Simulation summary

Calculations on Cu3Au-type NaPb3 with PET-OMAD-S (machine-learned potential) yield a shear modulus (VRH average) of 13.39 GPa, a Young's modulus E in the Hill approximation of 35.47 GPa, a single-crystal elastic constant C11 of 45.71 GPa, a single-crystal elastic constant C12 of 27.59 GPa, a single-crystal elastic constant C44 of 17.40 GPa and a VRH Poisson's ratio of 0.324.

With PET-OMAD-S (machine-learned potential), we obtain for L12 TiRh3 a shear modulus (VRH average) of 130.9 GPa, a Young's modulus E in the Hill approximation of 330.9 GPa, a single-crystal elastic constant C11 of 349.0 GPa, a single-crystal elastic constant C12 of 175.6 GPa, a single-crystal elastic constant C44 of 172.6 GPa and a VRH Poisson's ratio of 0.264.

Calculations on RhAl (P63/mmc) with PET-OMat-S (machine-learned potential) yield a shear modulus (VRH average) of 65.76 GPa, a Young's modulus E in the Hill approximation of 173.8 GPa, a single-crystal elastic constant C11 of 230.9 GPa, a single-crystal elastic constant C12 of 89.90 GPa, a single-crystal elastic constant C13 of 135.6 GPa and a single-crystal elastic constant C33 of 315.9 GPa.

With PET-MAD-S 1.6 (machine-learned potential), we obtain for HfSnC2 (P-4m2) a shear modulus (VRH average) of 54.46 GPa, a Young's modulus E in the Hill approximation of 145.1 GPa, a single-crystal elastic constant C11 of 256.0 GPa, a single-crystal elastic constant C12 of 65.89 GPa, a single-crystal elastic constant C13 of 116.6 GPa and a single-crystal elastic constant C33 of 185.9 GPa.

With PET-OMAD-S (machine-learned potential), we obtain for YPd2In (Fm-3m) a shear modulus (VRH average) of 30.97 GPa, a Young's modulus E in the Hill approximation of 85.02 GPa, a single-crystal elastic constant C11 of 140.1 GPa, a single-crystal elastic constant C12 of 96.66 GPa, a single-crystal elastic constant C44 of 39.28 GPa and a VRH Poisson's ratio of 0.372.

Calculations on Ta2NbN3 (P-6) with PBEsol yield a shear modulus (VRH average) of 188.9 GPa, a Young's modulus E in the Hill approximation of 473.1 GPa, a single-crystal elastic constant C11 of 541.3 GPa, a single-crystal elastic constant C12 of 220.8 GPa, a single-crystal elastic constant C13 of 165.0 GPa and a single-crystal elastic constant C33 of 682.6 GPa.

Calculations on vacancy-ordered double perovskite Cs2PbCl6 (Fm-3m) with PBEsol yield a shear modulus (VRH average) of 5.87 GPa, a Young's modulus E in the Hill approximation of 14.94 GPa, a single-crystal elastic constant C11 of 16.70 GPa, a single-crystal elastic constant C12 of 8.13 GPa and a single-crystal elastic constant C44 of 7.24 GPa.

Calculations on CaBe2As2 (P-3m1) with PET-OMAD-S (machine-learned potential) yield a shear modulus (VRH average) of 47.44 GPa, a Young's modulus E in the Hill approximation of 116.7 GPa, a single-crystal elastic constant C11 of 152.7 GPa, a single-crystal elastic constant C12 of 30.18 GPa, a single-crystal elastic constant C13 of 34.68 GPa and a single-crystal elastic constant C33 of 142.4 GPa.

With PET-OMAD-S (machine-learned potential), we obtain for LuN (Fm-3m) a shear modulus (VRH average) of 142.2 GPa, a Young's modulus E in the Hill approximation of 326.1 GPa, a single-crystal elastic constant C11 of 336.2 GPa, a single-crystal elastic constant C12 of 62.72 GPa, a single-crystal elastic constant C44 of 145.9 GPa and a VRH Poisson's ratio of 0.147.

With PET-OMAD-S (machine-learned potential), we obtain for Li2RhGa (F-43m) a shear modulus (VRH average) of 37.10 GPa, a Young's modulus E in the Hill approximation of 97.77 GPa, a single-crystal elastic constant C11 of 112.3 GPa, a single-crystal elastic constant C12 of 77.95 GPa, a single-crystal elastic constant C44 of 61.65 GPa and a VRH Poisson's ratio of 0.318.

Calculations on Sr2NI (R-3m) with PET-OMAD-S (machine-learned potential) yield a shear modulus (VRH average) of 26.35 GPa, a Young's modulus E in the Hill approximation of 65.79 GPa, a single-crystal elastic constant C11 of 89.78 GPa, a single-crystal elastic constant C12 of 25.29 GPa, a single-crystal elastic constant C13 of 21.58 GPa and a single-crystal elastic constant C33 of 77.13 GPa.

With PET-OMAD-S (machine-learned potential), we obtain for HfZr3Ni4Sn4 (P-43m) a shear modulus (VRH average) of 70.12 GPa, a Young's modulus E in the Hill approximation of 177.4 GPa, a maximum zone-centre vibrational frequency of the computational cell of 234.5 cm-1, an excess enthalpy over a mechanical mixture of F-43m HfNiSn and F-43m ZrNiSn of -0.389 meV per atom, a VRH Poisson's ratio of 0.265 and a polycrystalline longitudinal elastic wave velocity v_l of 5.034 km s⁻¹.

With LDA, we obtain for LiZnN (F-43m) a shear modulus (VRH average) of 101.8 GPa, a Young's modulus E in the Hill approximation of 245.8 GPa, a single-crystal elastic constant C11 of 314.8 GPa, a single-crystal elastic constant C12 of 52.42 GPa and a single-crystal elastic constant C44 of 85.83 GPa.

Calculations on InGaN2 (P3m1) with PET-OMAD-S (machine-learned potential) yield a shear modulus (VRH average) of 66.58 GPa, a Young's modulus E in the Hill approximation of 174.0 GPa, a single-crystal elastic constant C11 of 240.0 GPa, a single-crystal elastic constant C12 of 109.1 GPa, a single-crystal elastic constant C13 of 89.20 GPa and a single-crystal elastic constant C33 of 300.1 GPa.

Calculations on Y2ScGaN4 (R-3m) with PET-OMat-S (machine-learned potential) yield a shear modulus (VRH average) of 62.56 GPa, a Young's modulus E in the Hill approximation of 167.0 GPa, a single-crystal elastic constant C11 of 301.3 GPa, a single-crystal elastic constant C12 of 125.1 GPa, a single-crystal elastic constant C13 of 81.46 GPa and a single-crystal elastic constant C33 of 334.6 GPa.

Calculations on GaAlP2 (P3m1) (-1% (0001) biaxial strain) with PBEsol yield a shear modulus (VRH average) of 48.11 GPa, a Young's modulus E in the Hill approximation of 122.7 GPa, a single-crystal elastic constant C11 of 163.2 GPa, a single-crystal elastic constant C12 of 62.87 GPa and a single-crystal elastic constant C13 of 44.92 GPa.

In the lab, unstrained BP (F-43m) shows a shear modulus of 136 GPa, a Young's modulus of 324 GPa and a Poisson's ratio of 0.19. Calculations on zinc-blende BP (uniaxially strained by +1.2% along [111]) with PBEsol yield a shear modulus (VRH average) of 161.1 GPa, a Young's modulus E in the Hill approximation of 363.6 GPa, an energy relative to the unstrained structure of 2.069 meV per atom, an axial stress under uniaxial loading (tensile positive) of 4.805 GPa and a VRH Poisson's ratio of 0.129.

With PET-OMAD-S (machine-learned potential), we obtain for Ga2BP3 (P3m1) a shear modulus (VRH average) of 57.49 GPa, a Young's modulus E in the Hill approximation of 144.1 GPa, a single-crystal elastic constant C11 of 170.5 GPa, a single-crystal elastic constant C12 of 58.25 GPa, a single-crystal elastic constant C13 of 50.67 GPa and a single-crystal elastic constant C33 of 221.4 GPa.

When SiC (phase not stated) is measured, the shear modulus is 168 GPa (298 K). When SiC (α, P63mc) is measured, the Young's modulus is 430 GPa (ceramic, extrapolated to zero porosity). With PBEsol, we obtain for 2H-SiC a shear modulus (VRH average) of 184.7 GPa, a Young's modulus E in the Hill approximation of 434.2 GPa, a single-crystal elastic constant C11 of 504.3 GPa, a single-crystal elastic constant C12 of 111.0 GPa and a single-crystal elastic constant C13 of 57.42 GPa.

With PET-OMat-S (machine-learned potential), we obtain for RhCuAg2 (P4/mmm) a shear modulus (VRH average) of 40.70 GPa, a Young's modulus E in the Hill approximation of 110.5 GPa, a single-crystal elastic constant C11 of 193.5 GPa, a single-crystal elastic constant C12 of 93.46 GPa, a single-crystal elastic constant C13 of 113.9 GPa and a single-crystal elastic constant C33 of 143.2 GPa.

With PET-OMAD-S (machine-learned potential), we obtain for hexagonal Na3Sb a shear modulus (VRH average) of 12.78 GPa, a Young's modulus E in the Hill approximation of 31.46 GPa, a single-crystal elastic constant C11 of 41.84 GPa, a single-crystal elastic constant C12 of 13.82 GPa, a single-crystal elastic constant C13 of 4.66 GPa and a single-crystal elastic constant C33 of 45.71 GPa.

With PBEsol, we obtain for alpha-BeSO4 a shear modulus (VRH average) of 33.10 GPa, a Young's modulus E in the Hill approximation of 73.90 GPa, a single-crystal elastic constant C11 of 80.79 GPa, a single-crystal elastic constant C12 of -21.64 GPa and a single-crystal elastic constant C13 of 25.59 GPa.

With PBEsol, we obtain for zircon-type LuVO4 (I41/amd) a shear modulus (VRH average) of 54.86 GPa, a Young's modulus E in the Hill approximation of 146.4 GPa, a single-crystal elastic constant C11 of 268.2 GPa, a single-crystal elastic constant C12 of 55.82 GPa, a single-crystal elastic constant C13 of 92.88 GPa and a single-crystal elastic constant C33 of 317.5 GPa.

Calculations on InAl2P2As (I-4m2) with GFN1-xTB (tight binding) yield a shear modulus (VRH average) of 27.59 GPa, a Young's modulus E in the Hill approximation of 73.00 GPa, a single-crystal elastic constant C11 of 111.9 GPa, a single-crystal elastic constant C12 of 42.00 GPa, a single-crystal elastic constant C13 of 57.84 GPa and a single-crystal elastic constant C33 of 82.18 GPa.

With PET-OMAD-S (machine-learned potential), we obtain for Ru3Pd (Pm-3m) a shear modulus (VRH average) of 168.4 GPa, a Young's modulus E in the Hill approximation of 423.4 GPa, a maximum zone-centre vibrational frequency of the computational cell of 215.7 cm-1, a ΔE_mix vs. Fm-3m Pd and Fm-3m Ru of 179.0 meV per atom, a VRH Poisson's ratio of 0.257 and a polycrystalline longitudinal elastic wave velocity v_l of 6.416 km s⁻¹.

Calculations on Na3LiCl4 (Pm-3m) with PBEsol yield a shear modulus (VRH average) of 16.61 GPa, a Young's modulus E in the Hill approximation of 41.46 GPa, a maximum zone-centre vibrational frequency of the computational cell of 213.2 cm-1, a VRH Poisson's ratio of 0.248, a polycrystalline longitudinal elastic wave velocity v_l of 4.772 km s⁻¹ and a polycrystalline transverse sound velocity of 2.762 km s⁻¹.

Calculations on GaAl2As2Sb (I-4m2) with PET-OMAD-S+D3(BJ) (machine-learned potential) yield a shear modulus (VRH average) of 32.25 GPa, a Young's modulus E in the Hill approximation of 82.84 GPa, a single-crystal elastic constant C11 of 111.8 GPa, a single-crystal elastic constant C12 of 28.19 GPa, a single-crystal elastic constant C13 of 50.72 GPa and a single-crystal elastic constant C33 of 93.35 GPa.

With PBEsol, we obtain for ScAl2N3 (P3m1) (uniaxially strained by +2% along [0001]) a shear modulus (VRH average) of 57.14 GPa, a Young's modulus E in the Hill approximation of 153.9 GPa, a single-crystal elastic constant C11 of 306.5 GPa, a single-crystal elastic constant C12 of 111.3 GPa and a single-crystal elastic constant C13 of 76.99 GPa.

Calculations on ScCu2 (I4/mmm) with PET-OMAD-S (machine-learned potential) yield a shear modulus (VRH average) of 46.88 GPa, a Young's modulus E in the Hill approximation of 122.9 GPa, a single-crystal elastic constant C11 of 134.4 GPa, a single-crystal elastic constant C12 of 102.4 GPa, a single-crystal elastic constant C13 of 80.95 GPa and a single-crystal elastic constant C33 of 178.9 GPa.

With PBEsol, we obtain for SnSi3 (P-4m2) a shear modulus (VRH average) of 46.05 GPa, a Young's modulus E in the Hill approximation of 115.0 GPa, a single-crystal elastic constant C11 of 143.8 GPa, a single-crystal elastic constant C12 of 30.91 GPa, a single-crystal elastic constant C13 of 53.26 GPa and a single-crystal elastic constant C33 of 122.6 GPa.

Calculations on cubic Rb2Se (+0.75% (001) biaxial strain) with PBEsol yield a shear modulus (VRH average) of 7.02 GPa, a Young's modulus E in the Hill approximation of 18.22 GPa, an energy relative to the unstrained structure of 0.328 meV per atom, an average in-plane stress (tensile positive) of 0.225 GPa and a VRH Poisson's ratio of 0.297.

With optB86b-vdW, we obtain for Ru2AlSi (P4/mmm) (periodic 1/1 multilayer) a shear modulus (VRH average) of 121.8 GPa, a Young's modulus E in the Hill approximation of 312.3 GPa, a direction-averaged Drude plasma frequency of 6.473 eV, a ħω_p,ab of 6.597 eV, a Drude ħω_p (c-axis component) of 6.218 eV and a product of resistivity and electron mean free path, averaged over directions of 9.222 10⁻¹⁶ Ω m².